First-principles data

With PET-MAD-S 1.6 (machine-learned potential), we obtain for HgCdS$_{2}$ [R3m] (under uniaxial strain of +1% in the [11$\bar{2}$0] direction, other dimensions fixed) a lowest optical-branch frequency at the BZ center (negative for an imaginary mode) of 27.00 1/cm.

Calculations on PdCoSi$_{2}$ [P2$_{1}$] (-2.4% [100] uniaxial strain) with GGA-PBEsol yield a longest Co–neighbour distance in the first coordination sphere of 2.881 Å and an average transverse strain of 0.964 %.